Simulation summary

initially bare Cu(111), then modified (added F: 6.1 per nm²), recoil ejection of CuF from the surface, kick along the outward normal to the group CuF as a whole with ligands that it shared with its neighbours, which has 9 Cu-Cu and 2 F-Cu bonds to the surface and whose Cu lies 1.44 Å below the highest atom, 0.66 nm² cell at 0 K, one trajectory after a recoil of 5.356 eV by r2SCAN molecular dynamics (remark: may be off, as the trajectory didn't conserve energy well) => perpendicular kinetic energy E_⊥ of CuF at 15.46 fs 4.69 eV, perpendicular kinetic energy E_⊥ of CuF at 31.11 fs 3.84 eV, perpendicular kinetic energy E_⊥ of CuF at 47.9 fs 3.13 eV, perpendicular kinetic energy E_⊥ of CuF at 70.34 fs 2.31 eV, perpendicular kinetic energy E_⊥ of CuF at 93.23 fs 1.72 eV, perpendicular kinetic energy E_⊥ of CuF at 119.38 fs 1.37 eV